Computed values

[r2SCAN, from the optical spectrum] Mg6NiPd5 (space group P-3m1): free-carrier plasma frequency ωp = 6.83 eV
[r2SCAN] GdAlNb₂O₆ (space group Ima2, #46): formation energy from the elements = -3.06 eV/atom
[r2SCAN+rVV10] mercurous sulfate (space group P2/c, #13): ρ_calc = 7.20 g cm⁻³, formation energy with respect to competing phases = -59 meV atom⁻¹, atomization energy per atom = 3.36 eV/atom
[r2SCANh] PrNdW₂N₆ (space group R3, #146): ρ_calc = 9.65 g cm⁻³, formation energy with respect to competing phases = 0 meV atom⁻¹